Computed values

- bare NiSi(010), in the setting Pnma, whose b is the shortest axis, surface Ni atom (bonded to 4 Si, and to O of the adsorbate; 0.1 Å above the adsorbate-free surface's top heavy atom) beside intact adsorbed Si(OEt)4, coverage 0.44 per nm²: RPBE ΔSCF on r2SCAN+rVV10 geometries (remark: its lab check passed, but had no case like this; the thin slab distorts; the surface is metastable, as it has a lower form; its calibration, in a metal, may not carry over) Ni 2p3/2 binding energy (referenced to the Fermi level, calibrated to one measured line) 852.84 eV